crystal  space group  case  functional  remark  result
PbCdSe2  P63mc  -1.5% uniaxial strain along [11-20]  DFT (r2SCAN)  -  unit-cell edge length a 4.258 Å; c-axis lattice parameter 15.67 Å; density 6.522 g cm⁻³; average nearest-neighbor distance 2.719 Å; shortest Cd nearest-neighbour distance 2.665 Å; maximum first-shell bond length around cadmium 2.671 Å
Ag2FeGeSe4  Pmn21  -  DFT (PBEsol)  not the ground state  unit-cell edge length a 7.866 Å; b lattice parameter 7.176 Å; c-axis lattice parameter 6.742 Å; density 5.760 g cm⁻³; average nearest-neighbor distance 2.425 Å